Relaxed structures from a DFT study of a regular O atom (as a self-trapping site) near the interface of amorphous HfO2 on amorphous In3GaZn2O8

They can include metastable forms and reference structures, such as a clean host or a free molecule. Learned potentials proposed many of the starting structures, and made any amorphous part.

A periodic cell (10 Ga, 40 Hf, 30 In, 160 O and 20 Zn atoms, charge +1, net moment 1 μB), relaxed in HSE06:
260
Lattice="11 0 0 0 11 0 0 0 26.6804" pbc="T T T"
O 4.331 5.793 0.331
In 1.711 9.252 0.264
O 5.038 0.042 0.534
O 3.47 8.298 0.722
Ga 0.827 4.082 0.753
O 10.504 5.401 0.919
In 9.642 1.829 0.952
Zn 5.056 1.899 1.107
O 0.401 7.794 1.119
O 7.027 5.32 1.428
Zn 6.898 7.407 1.424
O 7.425 9.678 1.469
O 8.852 7.363 1.572
In 9.607 9.404 1.79
In 1.899 0.953 1.928
O 0.594 2.596 1.91
O 0.693 10.224 1.899
O 1.935 5.072 1.969
In 4.847 9.531 1.959
In 3.655 6.541 2.112
Zn 7.21 0.433 2.276
O 3.553 2.166 2.436
Zn 5.923 4.147 2.433
In 8.89 5.28 2.353
Ga 0.726 6.467 2.4
O 9.23 0.419 2.474
O 6.436 2.301 2.513
O 9.171 3.223 2.783
O 5.374 7.641 2.764
O 3.107 10.423 2.926
Zn 3.016 3.834 3.268
O 2.108 7.367 3.272
O 4.601 5.052 3.45
O 5.765 10.724 3.545
O 10.488 5.98 3.658
In 1.523 9.262 3.687
Zn 4.206 0.862 3.839
O 10.248 9.111 3.89
Zn 7.753 2.461 3.966
In 10.996 3.372 4.006
O 0.649 1.301 4.311
O 7.89 5.639 4.251
In 9.931 0.137 4.506
In 5.76 6.591 4.663
In 9.22 7.401 4.663
O 1.848 3.992 4.765
O 8.001 0.703 4.933
O 7.267 8.11 4.875
In 6.623 9.953 5.305
O 3.464 1.316 5.512
O 7.06 3.116 5.693
O 9.798 3.698 5.654
O 3.818 6.91 5.677
O 1.838 9.318 5.743
Ga 8.089 4.674 5.865
In 1.525 1.097 6.238
In 2.604 5.257 6.217
O 4.741 9.706 6.335
O 6.319 5.541 6.369
O 10.639 0.018 6.518
Ga 3.34 8.475 6.508
O 9.884 7.899 6.558
Ga 4.256 0.404 6.908
In 7.63 1.44 6.932
Zn 5.509 3.608 6.884
Zn 0.293 9.157 6.952
O 7.457 10.373 7.181
O 5.57 1.566 7.408
O 3.839 4.271 7.509
O 8.796 5.295 7.492
O 1.017 5.488 7.481
In 10.575 3.954 7.661
O 2.75 0.267 7.933
O 0.851 2.22 7.914
Ga 9.154 7.026 7.955
O 9.079 2.298 8.076
Zn 6.369 6.067 8.185
O 2.81 8.099 8.242
In 10.329 0.583 8.548
O 6.33 4.089 8.829
O 7.549 7.57 8.787
O 0.458 9.746 8.85
Zn 1.484 6.702 8.954
In 7.07 9.678 9.058
Zn 2.154 1.894 9.335
O 10.421 6.997 9.301
Zn 5.436 1.308 9.409
In 2.574 9.751 9.527
In 4.315 4.459 9.555
O 5.112 10.344 9.616
O 7.301 1.247 9.73
In 8.022 3.35 9.75
O 9.042 10.021 9.745
O 10.043 4.199 9.798
O 3.996 2.436 9.881
O 5.302 6.448 9.855
O 2.67 5.663 10.236
Ga 10.502 8.78 10.253
O 10.46 1.167 10.518
O 2.322 0.418 10.743
O 1.319 8.059 10.715
Ga 9.806 5.858 10.774
In 7.032 7.05 11.009
In 8.563 0.569 11.215
O 1.664 2.953 11.182
O 8.013 5.233 11.176
In 3.793 7.163 11.151
O 9.157 7.617 11.325
O 6.74 9.162 11.325
O 3.596 9.133 11.522
In 10.625 2.998 11.589
Ga 5.15 10.155 11.568
O 8.526 2.654 11.778
Zn 0.775 0.354 11.871
In 3.544 1.935 11.911
O 4.061 4.089 12.072
In 2.036 4.783 12.089
O 10.769 9.667 12.116
O 5.4 0.907 12.239
O 10.881 5.2 12.169
O 5.45 6.761 12.553
In 1.342 8.306 12.782
Zn 8.043 4.165 12.912
O 7.87 10.474 12.856
O 2.637 6.589 13.136
In 9.18 8.672 13.114
O 10.828 1.488 13.169
Ga 4.993 5.099 13.26
O 2.617 1 13.546
O 5.166 9.873 13.693
O 6.378 4.051 13.79
O 1.264 3.915 13.94
O 10.746 7.434 13.86
Zn 5.886 8.075 13.994
O 7.739 7.714 14.121
Hf 6.263 0.471 14.219
Zn 3.337 10.368 14.35
O 9.198 4.55 14.417
Hf 10.977 5.523 14.385
O 2.238 8.75 14.64
Hf 1.228 2.029 14.687
Zn 9.862 0.739 14.788
O 4.327 5.302 14.992
O 5.13 1.927 15.104
O 8.072 0.449 15.193
Hf 3.134 6.995 15.35
O 0.541 10.943 15.394
Zn 8.281 6.693 15.603
O 10.482 2.441 15.678
O 4.892 7.984 15.672
Hf 5.801 3.9 15.773
O 1.491 5.891 15.817
O 2.469 2.374 16.247
O 10.002 5.927 16.247
O 5.915 10.806 16.203
O 7.473 2.763 16.323
O 3.14 10.702 16.301
Hf 9.241 3.838 16.447
O 6.938 5.431 16.394
Hf 1.383 9.72 16.707
Hf 4.327 1.213 16.892
O 7.625 7.933 17.063
Hf 7.758 0.887 17.244
O 2.475 7.832 17.242
Hf 5.799 8.936 17.214
O 4.681 3.39 17.355
O 10.79 8.286 17.373
O 0.123 4.115 17.603
Hf 0.637 6.409 17.643
O 9.449 10.688 17.6
Hf 1.995 3.321 17.922
O 9.213 2.076 18.207
O 8.613 4.649 18.208
O 5.966 1.283 18.33
Hf 9.032 8.812 18.333
Hf 7.069 6.026 18.363
O 5.305 7.406 18.438
O 4.496 9.918 18.524
O 7.218 10.028 18.512
O 1.276 10.679 18.472
O 3.355 1.901 18.692
O 2.171 5.189 18.706
O 0.88 2.135 19.117
Hf 10.46 0.576 19.207
Hf 10.03 3.684 19.436
O 5.967 4.828 19.35
Hf 3.628 8.167 19.432
Hf 5.243 3.009 19.467
O 10.679 5.892 19.497
O 8.344 7.199 19.493
O 1.513 7.741 19.752
O 10.01 9.52 19.967
Hf 5.896 10.719 20.034
Hf 2.482 0.696 20.106
O 6.817 2.456 20.532
Hf 1.522 5.797 20.637
O 4.508 1.046 20.729
O 9.815 1.952 20.68
O 8.698 4.516 20.724
O 3.623 6.566 20.658
O 2.705 9.739 20.75
O 5.053 9.044 20.906
O 0.616 0.205 20.991
O 0.47 4.004 21.023
Hf 9.296 6.353 21.143
O 4.287 3.699 21.159
Hf 0.697 9.094 21.191
O 7.316 10.64 21.383
O 2.285 1.938 21.725
O 0.102 6.998 21.871
Hf 7.482 3.508 22.015
Hf 0.296 2.156 22.077
O 8.043 7.617 22.101
Hf 4.384 5.503 22.242
O 6.401 5.224 22.399
O 2.246 5.648 22.534
Hf 3.892 9.158 22.613
Hf 4.147 2.162 22.663
Hf 8.204 9.531 22.671
O 1.953 8.579 22.82
O 10.219 9.414 22.787
O 4.205 0.052 23.126
O 8.851 5.362 23.072
O 6.188 2.373 23.268
O 8.899 2.621 23.272
O 4.782 7.388 23.273
O 4.029 4.061 23.645
O 0.59 0.691 23.713
O 0.421 3.261 23.811
Hf 7.264 6.594 23.807
Hf 1.348 6.88 23.827
O 8.616 10.917 24.25
O 7.278 8.651 24.267
O 3.205 1.837 24.565
Hf 9.717 4.224 24.551
Hf 7.537 1.708 24.675
Hf 10.514 10.259 24.686
O 6.137 0.203 24.946
O 10.932 5.923 24.905
O 3.742 9.22 24.851
O 5.755 5.824 25.007
O 2.808 6.323 25.045
O 0.589 8.518 25.239
Hf 4.128 0.134 25.273
Hf 1.167 1.916 25.253
O 8.03 3.519 25.471
O 8.42 6.254 25.481
Hf 3.843 4.356 25.612
Hf 4.488 7.41 25.597
Hf 7.3 9.903 26.077
O 10.848 0.582 26.185
O 10.589 3.134 26.205
O 9.301 9.159 26.215
O 2.156 3.525 26.278
Zn 6.76 4.698 26.305
O 5.261 3.211 26.413
Hf 10.027 7.121 26.363
O 2.375 0.305 26.507
O 7.953 0.977 26.631
O 6.041 8.321 26.56

A periodic cell (20 Ga, 80 Hf, 60 In, 320 O and 40 Zn atoms, charge +2), relaxed in HSE06:
520
Lattice="11 11 0 -11 11 0 0 0 26.6804" pbc="T T T"
O 4.334 5.784 0.332
In 1.715 9.243 0.266
O 4.336 16.797 0.33
In 1.714 20.255 0.262
O -5.953 11.038 0.534
O 5.037 11.041 0.534
Ga 0.84 4.084 0.743
O -7.528 8.3 0.721
O 3.474 8.29 0.724
Ga 0.822 15.077 0.764
In -1.346 1.829 0.939
O -0.485 5.399 0.908
O -0.498 16.399 0.93
In -1.362 12.825 0.962
O 0.408 7.788 1.121
Zn -5.934 12.897 1.105
Zn 5.043 12.897 1.106
O 0.403 18.794 1.118
O -3.97 5.326 1.413
Zn -4.097 7.409 1.42
Zn 6.9 7.402 1.429
O -3.97 16.313 1.441
O -3.567 9.673 1.469
O 7.425 9.675 1.468
O -2.14 7.36 1.575
O -2.148 18.361 1.573
In -1.39 9.402 1.792
In -1.389 20.4 1.789
O 0.601 2.602 1.899
O 0.692 10.217 1.902
In 1.897 11.944 1.925
In -9.097 11.956 1.935
O 0.593 13.588 1.924
O 0.701 21.225 1.899
O 1.942 5.066 1.976
In -6.151 9.527 1.958
In 4.849 9.528 1.956
O 1.934 16.072 1.969
In 3.66 6.534 2.114
In 3.656 17.542 2.108
Zn 7.215 11.444 2.24
In -2.107 5.277 2.333
Zn -3.789 11.422 2.287
Ga 0.732 6.461 2.398
O -7.439 13.168 2.432
O 3.547 13.161 2.441
Zn 5.917 15.15 2.401
In -2.106 16.277 2.369
Ga 0.726 17.467 2.402
O -1.772 11.415 2.49
O 9.241 11.418 2.454
O -4.565 13.291 2.531
O 6.438 13.306 2.49
Zn -5.068 15.139 2.453
O -1.824 3.223 2.76
O -5.621 7.637 2.762
O 5.375 7.64 2.766
O -1.83 14.216 2.8
O -7.886 10.424 2.927
O 3.107 10.416 2.926
Zn 3.023 3.826 3.28
O 2.109 7.362 3.277
Zn 3.014 14.836 3.264
O 2.114 18.364 3.268
O 4.603 16.046 3.437
O 4.604 5.049 3.46
O -5.226 10.707 3.549
O 5.763 10.738 3.528
O -0.501 5.95 3.653
In 1.523 9.257 3.691
O -0.514 16.998 3.664
In 1.531 20.258 3.684
Zn -6.773 11.863 3.828
Zn 4.195 11.859 3.843
O -0.751 9.097 3.892
Zn 7.757 13.463 3.934
O -0.748 20.117 3.889
In 0 3.398 3.985
Zn -3.248 13.45 3.989
In 0 14.344 4.02
O -3.101 5.632 4.238
O 0.667 1.319 4.28
O 0.642 12.277 4.331
O -3.11 16.637 4.263
In -1.081 11.119 4.522
In 9.952 11.15 4.483
In -5.24 6.577 4.657
In 5.765 6.592 4.667
In -1.779 7.384 4.654
In -1.774 18.409 4.671
O 1.857 3.971 4.785
O 1.847 14.992 4.76
O -3.733 8.095 4.885
O 7.271 8.112 4.866
O 8.018 11.711 4.894
O -3.008 11.687 4.963
In -4.384 9.936 5.321
In 6.634 9.964 5.265
O -7.512 12.333 5.495
O 3.457 12.293 5.525
O -1.201 3.678 5.64
O 3.819 6.918 5.674
O -9.163 9.276 5.734
O -3.936 14.115 5.713
O 7.059 14.103 5.668
O -1.194 14.705 5.663
O 3.826 17.888 5.686
Ga -2.909 4.659 5.848
O 1.846 9.339 5.751
Ga -2.907 15.673 5.876
In 2.613 5.263 6.22
In -9.457 12.168 6.208
In 2.601 16.241 6.224
O -4.68 5.507 6.35
O -6.277 9.706 6.325
O 4.771 9.693 6.345
In 1.519 12.04 6.257
O -4.679 16.553 6.38
O -1.1 7.865 6.546
Ga -7.661 8.457 6.504
Ga 3.349 8.48 6.514
O -0.381 10.987 6.535
O 10.677 11.045 6.493
O -1.124 18.918 6.571
Ga -6.749 11.406 6.901
Ga 4.267 11.389 6.909
In 7.666 12.45 6.892
Zn -5.489 14.616 6.897
Zn 5.512 14.58 6.871
Zn 0.3 20.173 6.943
Zn 0.288 9.132 6.952
In -3.397 12.42 6.963
O 7.533 10.378 7.111
O -3.597 10.354 7.219
O 5.602 12.526 7.405
O -5.45 12.579 7.416
O 3.845 4.291 7.523
O -2.197 5.269 7.479
O 1.017 5.498 7.473
O 3.835 15.225 7.497
O -2.205 16.3 7.5
O 1.021 16.483 7.498
In -0.419 3.962 7.65
In -0.418 14.937 7.667
O 0.875 2.254 7.911
Ga -1.84 7.002 7.947
O -8.273 11.297 7.903
O 0.845 13.186 7.913
O 2.775 11.229 7.955
Ga -1.844 18.025 7.96
O -1.896 2.29 8.063
O -1.931 13.293 8.074
Zn -4.62 6.02 8.168
O 2.809 8.092 8.24
Zn -4.642 17.087 8.191
O 2.823 19.097 8.247
In -0.605 0.611 8.52
In -0.724 11.553 8.563
O -3.448 7.516 8.751
O 7.549 7.593 8.812
O 6.34 15.037 8.809
O -4.67 15.119 8.842
O 0.474 20.759 8.842
O 0.427 9.719 8.855
Zn 1.485 6.686 8.961
In 7.136 9.709 8.969
Zn 1.489 17.709 8.966
In -3.994 9.611 9.087
O -0.578 6.986 9.306
Zn -8.829 12.907 9.347
Zn 2.155 12.868 9.322
O -0.597 18.001 9.318
Zn -5.582 12.286 9.418
Zn 5.476 12.306 9.409
In 2.507 9.717 9.544
In -8.363 9.777 9.5
In 4.306 15.424 9.541
In 4.328 4.464 9.573
O -6.009 10.36 9.596
In -2.959 3.341 9.739
O -1.997 10.008 9.746
O 5.264 10.301 9.674
O 7.342 12.236 9.721
O -3.716 12.254 9.731
O -0.947 4.191 9.802
O -5.701 6.364 9.829
O 9.052 9.995 9.76
In -2.983 14.339 9.753
O -0.948 15.19 9.788
O 5.316 6.5 9.878
O -6.996 13.447 9.898
O 4.006 13.396 9.874
O 2.682 5.65 10.238
O 2.674 16.66 10.235
Ga -0.472 19.785 10.244
Ga -0.541 8.77 10.257
O -0.494 1.169 10.497
O -0.576 12.145 10.523
O 1.362 8.041 10.712
O -8.659 11.414 10.743
O 2.313 11.405 10.744
O 1.287 19.044 10.704
Ga -1.191 5.856 10.785
Ga -1.192 16.839 10.77
In -3.971 6.998 10.989
In -3.951 18.016 11.02
In 3.843 18.138 11.131
O 1.687 2.943 11.204
O -2.976 5.194 11.182
In 3.763 7.18 11.156
O -4.39 9.011 11.15
In -2.494 11.554 11.248
In 8.629 11.573 11.188
O 1.659 13.957 11.15
O -2.981 16.206 11.161
O -1.846 7.611 11.332
O -1.897 18.594 11.347
O 3.631 9.159 11.498
In -0.353 3.002 11.593
O -7.449 9.091 11.562
O 6.857 9.381 11.636
Ga -5.851 10.091 11.561
Ga 5.112 10.235 11.598
In -0.378 13.978 11.573
O -2.454 2.619 11.786
O -2.472 13.665 11.773
Zn -10.192 11.348 11.875
Zn 0.748 11.339 11.856
In -7.407 12.917 11.924
In 3.5 12.948 11.91
O 4.096 4.111 12.08
In 2.061 4.77 12.109
O -0.22 9.641 12.075
O 4.043 15.065 12.065
In 2.025 15.786 12.078
O -0.235 20.665 12.126
O -0.101 5.203 12.164
O -5.572 11.856 12.224
O -0.126 16.185 12.171
O 5.395 11.968 12.256
O -5.548 6.694 12.55
O 5.485 6.826 12.549
O 7.693 10.168 12.534
In 1.283 8.274 12.793
In 1.431 19.323 12.753
Zn -2.971 4.129 12.921
Zn -2.936 15.153 12.916
O -2.952 10.662 13.02
O 2.652 6.601 13.118
In -1.901 8.768 13.085
O 2.653 17.566 13.146
O -0.174 1.468 13.153
O -0.156 12.489 13.163
In -1.723 19.588 13.156
Ga 5.01 5.151 13.264
Ga 4.985 16.046 13.261
O -8.367 11.991 13.547
O 2.608 11.998 13.55
O -5.788 9.831 13.666
O 5.141 9.924 13.709
O -0.324 7.441 13.85
O 6.36 14.977 13.795
O -4.6 15.12 13.796
O 1.245 3.91 13.94
O 1.277 14.895 13.936
O -0.154 18.409 13.855
Zn -5.129 8.018 13.983
Zn 5.909 8.131 14.015
O -3.271 7.712 14.11
Hf -4.63 11.398 14.215
Hf 6.194 11.549 14.24
O -3.233 18.763 14.166
O -1.802 4.525 14.406
Hf -0.046 5.536 14.372
Zn -7.6 10.364 14.35
Zn 3.298 10.364 14.358
O -1.805 15.582 14.427
Hf 0.009 16.494 14.394
O 2.209 8.744 14.634
O -8.724 8.753 14.635
Hf 1.226 2.017 14.675
Zn -1.198 11.731 14.708
Hf 1.207 13.005 14.709
Zn 9.862 11.719 14.791
O 4.331 5.333 14.989
O 8.046 11.419 15.048
O 4.333 16.276 14.995
O -5.782 12.918 15.085
O 5.059 12.936 15.139
Hf 3.138 17.98 15.342
Hf 3.132 7.011 15.359
O -10.461 10.924 15.374
O 0.51 10.95 15.404
O -2.913 11.451 15.386
Zn -2.715 6.714 15.597
Zn -2.711 17.675 15.613
O -0.527 2.413 15.675
O -6.101 7.949 15.676
O 4.89 8.018 15.669
O -0.542 13.453 15.654
O 1.477 5.91 15.791
Hf -5.178 14.894 15.765
Hf 5.783 14.903 15.793
O 1.514 16.861 15.836
O -1.012 5.92 16.238
O -5.127 10.758 16.18
O 5.925 10.835 16.218
O -8.524 13.38 16.218
O -7.864 10.715 16.293
O 3.125 10.689 16.309
O 2.45 13.352 16.277
O 7.466 13.727 16.285
O -0.974 16.932 16.252
Hf -1.765 3.824 16.435
O -4.052 5.417 16.387
O -3.52 13.803 16.38
O -4.064 16.446 16.402
Hf -1.748 14.849 16.456
Hf -9.602 9.715 16.692
Hf 1.353 9.727 16.717
Hf -6.647 12.216 16.848
Hf 4.302 12.194 16.933
O -3.366 7.925 17.075
O 7.623 7.933 17.068
O 2.468 7.833 17.242
Hf -5.194 8.929 17.207
Hf 5.803 8.942 17.223
Hf 7.746 11.873 17.214
O 2.473 18.828 17.235
Hf -3.215 11.914 17.318
O -6.328 14.39 17.332
O -0.218 8.281 17.38
O 4.67 14.391 17.377
O -0.205 19.286 17.369
O 0.122 4.111 17.581
Hf 0.629 6.399 17.628
O 9.437 10.685 17.556
O 0.135 15.108 17.614
Hf 0.652 17.413 17.65
O -1.529 10.69 17.678
Hf 2.004 3.315 17.9
Hf 2.005 14.324 17.943
O -1.801 2.067 18.192
O -2.388 4.635 18.198
O -1.752 13.093 18.232
O -2.371 15.668 18.22
O -5.056 12.271 18.323
O 5.983 12.291 18.34
Hf -1.962 19.81 18.322
Hf -3.926 6.024 18.361
O -5.694 7.387 18.436
O 5.303 7.421 18.441
Hf -1.967 8.814 18.357
Hf -3.923 17.026 18.367
O -6.503 9.892 18.526
O 4.497 9.943 18.523
O -3.784 10.022 18.519
O 7.223 10.033 18.511
O -9.728 10.678 18.455
O 1.283 10.679 18.491
O 2.167 5.186 18.689
O -7.646 12.898 18.671
O 3.363 12.897 18.716
O 2.18 16.194 18.721
O 0.876 2.135 19.093
O 0.897 13.138 19.15
Hf -0.543 0.575 19.183
Hf -0.521 11.577 19.245
O -5.04 15.823 19.333
Hf -0.967 3.679 19.423
Hf -7.364 8.155 19.428
Hf 3.628 8.178 19.437
Hf -0.956 14.693 19.449
O 5.98 15.825 19.358
O -0.319 5.89 19.489
O -2.659 7.188 19.502
Hf -5.764 14.002 19.45
Hf 5.252 14.011 19.482
O -0.312 16.892 19.504
O -2.647 18.206 19.495
O 1.517 18.741 19.748
O 1.521 7.743 19.762
O -0.987 20.533 19.948
O -0.985 9.496 20.003
Hf -5.114 10.703 20.034
Hf 5.908 10.729 20.039
Hf -8.518 11.694 20.085
Hf 2.491 11.695 20.131
O -4.18 13.453 20.512
O 6.823 13.454 20.547
Hf 1.528 5.793 20.625
O 3.632 6.565 20.647
Hf 1.526 16.801 20.648
O -1.18 1.949 20.662
O -2.293 4.509 20.72
O -8.293 9.74 20.744
O -6.494 12.043 20.719
O 4.517 12.047 20.745
O -1.18 12.958 20.706
O -2.299 15.519 20.729
O 3.625 17.563 20.67
O 2.713 9.736 20.764
O -5.948 9.033 20.909
O 5.061 9.051 20.904
O 0.475 3.999 21.011
O -10.383 11.207 20.972
O 0.625 11.2 21.018
O 0.476 15.011 21.04
Hf -1.697 6.346 21.142
O -6.71 14.694 21.148
Hf -1.7 17.355 21.145
Hf 0.703 9.085 21.206
O 4.294 14.7 21.172
Hf 0.701 20.099 21.181
O -3.685 10.632 21.38
O 7.323 10.645 21.39
O -8.713 12.935 21.71
O 2.293 12.94 21.744
O 0.11 6.989 21.872
O 0.105 18.003 21.872
Hf -3.51 3.514 22.021
Hf -3.515 14.494 22.004
Hf 0.3 2.152 22.064
O -2.944 7.615 22.106
Hf 0.304 13.163 22.095
O -2.961 18.615 22.101
Hf 4.391 5.497 22.23
Hf 4.386 16.506 22.255
O -4.596 5.229 22.402
O -4.592 16.212 22.395
O 2.255 5.642 22.522
O 2.248 16.65 22.546
Hf -7.111 9.158 22.612
Hf 3.904 9.153 22.617
Hf -2.788 9.531 22.67
Hf 8.205 9.527 22.673
Hf -6.852 13.157 22.652
Hf 4.155 13.164 22.676
O 1.967 8.569 22.83
O -0.772 9.407 22.805
O 1.95 19.583 22.816
O -0.781 20.416 22.778
O -2.147 5.353 23.069
O 4.207 11.049 23.133
O -6.79 11.051 23.123
O -2.141 16.368 23.077
O -2.094 2.614 23.269
O -6.223 7.392 23.279
O 4.797 7.38 23.268
O -4.808 13.364 23.257
O 6.195 13.377 23.277
O -2.101 13.624 23.279
O 4.037 4.057 23.634
O 0.596 0.687 23.704
O 0.592 11.692 23.727
O 4.031 15.062 23.656
O 0.428 3.258 23.799
Hf -3.727 6.596 23.809
Hf 1.357 6.869 23.821
O 0.423 14.263 23.827
Hf -3.736 17.586 23.805
Hf 1.347 17.886 23.832
O 7.282 8.643 24.271
O -3.718 8.654 24.266
O -2.381 10.92 24.252
O 8.619 10.911 24.252
Hf -1.273 4.217 24.546
O -7.79 12.836 24.557
O 3.21 12.835 24.577
Hf -1.286 15.228 24.559
Hf -0.485 10.258 24.696
Hf -3.464 12.71 24.677
Hf 7.544 12.702 24.674
Hf -0.479 21.258 24.679
O -0.062 5.918 24.9
O -7.26 9.223 24.851
O 3.753 9.212 24.853
O -4.86 11.203 24.945
O 6.142 11.199 24.947
O -0.066 16.925 24.912
O -5.24 5.829 25.004
O 5.758 5.813 25.009
O 2.817 6.314 25.039
O 2.806 17.325 25.052
Hf 1.175 1.914 25.244
O 0.591 8.511 25.243
O 0.594 19.522 25.237
Hf -6.868 11.135 25.271
Hf 4.131 11.128 25.275
Hf 1.167 12.914 25.266
O -2.961 3.515 25.469
O -2.572 6.258 25.478
O -2.968 14.517 25.48
O -2.581 17.243 25.485
Hf 3.858 4.348 25.603
Hf -6.509 7.413 25.593
Hf 4.494 7.402 25.599
Hf 3.835 15.359 25.621
Hf -3.698 9.904 26.077
Hf 7.306 9.894 26.074
O -0.146 0.581 26.176
O -0.4 3.132 26.194
O -1.696 9.158 26.218
O -0.15 11.581 26.2
O -0.412 14.132 26.217
O -1.695 20.155 26.214
O 2.165 3.527 26.267
Zn -4.238 4.694 26.293
O 2.156 14.519 26.292
Zn -4.233 15.699 26.315
Hf -0.962 7.12 26.358
O -5.727 14.198 26.402
O 5.258 14.221 26.426
Hf -0.975 18.117 26.369
O -8.619 11.311 26.507
O 2.376 11.295 26.51
O -4.958 8.324 26.559
O 6.045 8.314 26.562
O -3.046 11.975 26.635
O 7.956 11.973 26.632
